First-principles data

According to PBEsol, Al₂MnS₂Se₂ (space group P1) has a volume per atom of 22.5 Å³/atom.
According to PET-OMat-S+D3(BJ) (machine-learned potential), Ga₃In₃S₃SeTe₂ (space group P31m) has a volume per atom of 26.9 Å³/atom.
According to r²SCAN, Ge₃Se₂Sn₂Te₃ (space group R3m) has a lattice parameter along the a axis of 4.196 angstrom, a length of lattice vector c of 55.38 angstrom, a ρ of 5.877 g cm⁻³ and a mean distance to the closest neighbouring atom of 2.831 angstrom.
According to PBEsol, B₂NiTi₂ (space group P4/mbm) has a heat of formation of -0.79 eV per atom.
At the PBEsol level, cubic double perovskite AlO₆Sr₂Ta (+2.4% strain along the [001] axis, no transverse cell relaxation) shows a computed lowest direct bandgap of 3.478 eV.
At the Stillinger-Weber (force field) level, Hg4Se3Te (space group Cm) (remark: without LO-TO splitting) shows a top zone-centre optical mode of 211 cm^-1.
According to r²SCAN, AgCaZn₂ (space group R3m) has an e-ph resistivity at 300 K (I ∥ ab) of 13.00 micro-ohm cm, a c-axis ρe-ph at 300 K of 43.13 micro-ohm cm, a dimensionless electron–phonon coupling λel-ph of 0.704 and an electron mean free path λ (300 K) of 6.520 nm.
According to HSE06, AuNiSb (space group F-43m) has a heat of formation of -0.11 eV per atom.
According to HSE06, AgAlIn₄Te₈ (space group P-42m) has a computed lowest direct bandgap of 1.218 eV.
According to LDA, AlSc2Zr (space group P4/mmm) (on the lattice of MgSc2Zr) has a DOS near EF (about ±0.2 eV) of 1.103 states/eV per atom and an average Fermi velocity of 2.270 10⁵ m/s.
Measurements on Sn (β-Sn, I41/amd) find a highest zone-centre phonon of 126.6 cm⁻¹ (Γ5 mode, zero-pressure value of fit to pressure data, Raman spectroscopy). At the HSE12s level, beta-Sn (space group I41/amd) (-3.6% uniaxial strain along [100]) (remark: without LO-TO splitting) shows a top zone-centre optical mode of 132 cm^-1.
At the HSE06 level, Sr2AgMg (space group Amm2) (remark: without LO-TO splitting) shows a top zone-centre optical mode of 195 cm^-1.